First-principles data

Nb2Co4Pt3 (space group P-3m1) / PBEsol+DMFT / largest lasting moment of a d shell in the paramagnet: 1.005 μB / largest instantaneous moment of a d shell: 1.738 μB / mass enhancement of the quasiparticles: 2.140
vanadium(III) sulfide (space group R-3c) / PBEsol+DMFT / largest lasting moment of a d shell in the paramagnet: 0.819 μB / largest instantaneous moment of a d shell: 2.009 μB / mass enhancement of the quasiparticles: 2.042